Calculated properties

When C<sub>12</sub>H<sub>15</sub>ClN<sub>2</sub>OS (P-1) is calculated with r2SCAN+rVV10, the hole mass (along b) is 9.0 m_e.

We ran r2SCAN+U on triclinic AlTiO3 (P1) and found that its hole mass (at 3° from b) is 2.2 m_e and its hole mass (at 33° from the normal to the ab plane) is 12 m_e.

When CaAgVO<sub>4</sub> (P2<sub>1</sub>/m) is calculated with r2SCAN, the hole mass (along b) is 3.0 m_e, the hole mass (along c) is 4.7 m_e and the hole mass (normal to the bc plane) is 34 m_e.

When RbCaVBr<sub>6</sub> (P312) is calculated with r2SCAN+U+rVV10, the hole mass (in the ab plane) is 6.9 m_e and the hole mass (along c) is 7.4 m_e.

We ran r2SCAN+rVV10 on VN<sub>3</sub>S<sub>2</sub>Br<sub>2</sub> (P-1) and found that its hole mass (at 6° from b) is 1.6 m_e, its hole mass (at 17° from [10−1]) is 3.2 m_e and its hole mass (at 19° from [101]) is 6.7 m_e.

When TlFeS<sub>2</sub> (C2/m) is calculated with r2SCAN, the hole mass (along b) is 1.2 m_e, the hole mass (along a) is 1.6 m_e and the hole mass (normal to the ab plane) is 8.0 m_e.

When NaLi<sub>2</sub>VSe<sub>4</sub> (I-42m) is calculated with r2SCAN+rVV10, the hole mass (in the ab plane) is 1.1 m_e and the hole mass (along c) is 2.5 m_e.

We ran r2SCAN+U on Li<sub>4</sub>CrNbO<sub>6</sub> (C2) and found that its hole mass (at 2° from a) is 28 m_e and its hole mass (along b) is 35 m_e.